First-principles data

amorphous Ta2O5 surface bearing 4.7 OH groups per nm², reaction C3H9OSi* + H2O → C3H10OSi + OH* at a full inhibitor layer of (dimethylamino)trimethylsilane (bound by SiMe3(NMe2) + H* → SiC3H9* + C2H7N; 3.9 per nm²), at a gas pressure of 10 Pa, in a 1.27 nm² simulation cell by transition-state theory on r2SCAN+rVV10 (remark: this method missed its lab check on layers' densities and losses; one patch of a glass that a learned potential made; the loss may only thin the layer; the slab has a lower form) -> log10 of the site-normalized net reaction rate in s⁻¹ at 150 °C, with competing channels neglected -0.2, log10 of the site-normalized net reaction rate in s⁻¹ at 250 °C, with competing channels neglected 0.1, log10 of the site-normalized net reaction rate in s⁻¹ at 350 °C, with competing channels neglected 0.3, log10 of the site-normalized net reaction rate in s⁻¹ at 450 °C, with competing channels neglected 0.5
a 5-layer stack of MoS2 in AbA CaC BcB CaC AcA stacking, sites lettered from the bottom, anions in capitals by optB86b-vdW (remark: not checked against measurements) -> E_VBM − E_vac (top side) -5.515 eV, CBM vs. vacuum (top surface) -4.540 eV
C2H5* → C2H4* + H* on the N-terminated ε-TaN(10-11) surface by rev-vdW-DF2 (remark: this method missed its lab check) -> transition-state energy relative to the adsorbed reactant 0.39 eV
SiOCH model surface of methylated a-SiO2 (2.8 Si-CH3/nm², 1.4 OH/nm²), reaction [C2H3O2]* + CoCp2 → C5H5* + [C2H3O2]Co(C5H5) (CoCp2 = bis(cyclopentadienyl)cobalt) at a full inhibitor layer of acetic acid (bound by AcOH + OH* → C2H3O2* + H2O; 0.7 per nm²), at a gas pressure of 10 Pa, in a 1.45 nm² simulation cell by transition-state theory on optB88-vdW//r2SCAN+rVV10 (remark: not checked against measurements; a higher saddle may lie on the way; from a constrained structure, not a true saddle; its electronic state is in doubt; one patch of a glass that a learned potential made; the by-product is still bonded; the slab may have a lower form; with estimated vibrations) -> log10 of the site-normalized net reaction rate in s⁻¹ at 150 °C, with competing channels neglected -25.6, log10 of the site-normalized net reaction rate in s⁻¹ at 250 °C, with competing channels neglected -20.7, log10 of the site-normalized net reaction rate in s⁻¹ at 350 °C, with competing channels neglected -17.4
amorphous oxide of In and Zn in the atomic ratio 1:2, Zn atom (neighbours O at 1.93, 2.00 and 2.02 Å; H at 1.69 Å; nearest metal Zn at 3.06 Å; 1.69 Å from the defect) at an O vacancy holding one H (charge +1; as H on metal; the missing O was bonded to 3 In and 1 Zn; nearest metals Zn at 2.1 Å, In at 2.1 Å, In at 2.6 Å, In at 3.1 Å and In at 3.2 Å) by r2SCAN ΔSCF (remark: not checked against measurements; a learned potential made the glass; without the cell's charged background, about 0.2 eV higher per unit of positive charge) -> Zn 2p chemical shift in binding energy, referenced to the average of all Zn sites in the defect-free film 0.00 eV
clean GaAs(001) beta2(2x4), reaction 2 As (top layer) → As2(g) + a dimer vacancy (desorption of a group V dimer) at the two atoms of one dimer (bare As and bare As), top-layer dimer, 2.55 nm² cell by ωB97M-V//r2SCAN+rVV10 (remark: not checked against measurements; for the first to leave a perfect terrace; no saddle was found) -> activation energy barrier (Ea) 3.50 eV
indium(III) phosphide (InP) [F-43m, No. 216], Sb substituting for P at the (111) coherent twin boundary, rotation-type twin, total supercell charge 0 by HSE06 on r2SCAN geometries (VASP) (remark: not checked against measurements) -> ΔE_seg (site adjacent to the fault plane, nearest position, negative = segregation favored) -0.002 eV
wurtzite-type GaN with boron substituted on 4.17% of the cation sites, zero external stress, random alloy modelled by one Ga46B2N48 SQS by DFT (PBEsol) (remark: the same calculation in r2SCAN+rVV10 missed its lab check) -> ε∞ (E ⊥ c) 5.83, ion-clamped dielectric constant parallel to c 6.02
gaseous Hf(OEt)2, name: diethoxohafnium by r2SCAN-D4//ωB97X-D3(BJ) (remark: not checked against measurements) -> vertical ionization potential 6.09 eV, IP_ad 5.68 eV, adiabatic electron affinity (AEA) 0.43 eV, vertical detachment energy of the anion 0.78 eV
Σ11 (113)[1-10] symmetric tilt grain boundary in fluorite CoSi2 by DFT (r2SCAN) (remark: not checked against measurements; may include another fault beside the boundary; a lower structure may exist) -> work of separation into two free surfaces 3.26 J m-2
clean (111) surface of copper, MoCl5 adsorbed on a full inhibitor layer of acetylacetone (enol) (bound by Hacac → C5H7O2* + ½ H2; 2.7 per nm²), less one molecule per cell,, 1.48 nm² supercell by optB88-vdW//r2SCAN+rVV10 (remark: not checked against measurements) -> molecular adsorption energy (negative if bound) -3.20 eV
O_i point defect near the SiO2-on-Si3N4 interface, z = 5.5 Å into a-SiO2 (z = 0 at interface 1), nearest bonded atoms 2 Si at q = 0 and 2 Si at q = -2 by TASK (remark: one site in one model; a metastable level in HSE06; not converged with the cell's size; its depth differs with its charge; the same calculation in HSE06 missed its lab check) -> (-1/-2) charge transition level above the VBM of amorphous Si3N4 1.04 eV
gaseous W(NtBu)2(NMe2), name: bis(tert-butylimido)(dimethylamido)tungsten by B2GP-PLYP-D3(BJ)//ωB97X-D3(BJ) (remark: not checked against measurements) -> vertical ionization potential 6.85 eV, IP_ad 6.18 eV, vertical EA 0.94 eV, adiabatic electron affinity (AEA) 1.15 eV, vertical detachment energy of the anion 1.21 eV
single Ga atom on freestanding 1H-MoSe2 monolayer with an Se divacancy formed by removing the top and bottom Se atoms of one column by RPBE on r2SCAN+rVV10 geometries (remark: the same calculation in r2SCAN+rVV10 missed its lab check) -> binding energy at the global-minimum site with respect to the free atom, positive if bound 1.70 eV, saddle-point energy for permeation relative to the free atom 0.90 eV, energy of the most strongly bound site measured from the adatom state on the pristine sheet -1.12 eV, energy of the penetration transition state referenced to the adatom on the pristine sheet 1.48 eV
amorphous 1:3:2 indium-gallium-zinc oxide, O atom (neighbours Ga at 1.79 Å (which has 4 O), Zn at 1.87 Å (5 O), In at 2.12 Å (4 O); 3.97 Å from the defect) at an O vacancy holding one H (charge -1; as H on metal; the missing O was bonded to 1 In and 3 Ga; nearest metals Ga at 1.8 Å, Ga at 2.2 Å, In at 2.2 Å, Ga at 2.4 Å and Ga at 3.0 Å) by DFT (r2SCAN) (remark: such values missed their lab check; a learned potential made the glass; metals trap two of the electrons, and in HSE06 such forms are almost never as stable as charge +1; includes a lasting rearrangement of the glass) -> ¹⁷O QCC (C_Q) 4.25 MHz, electric field gradient asymmetry parameter 0.28
CH3O(ads) → HCHO(ads) + H(ads) on Si-terminated NbSi2(10-12) by RPBE//rev-vdW-DF2 (remark: not checked against measurements; the surface itself rearranges) -> reaction energy for separately adsorbed reactants and products 0.51 eV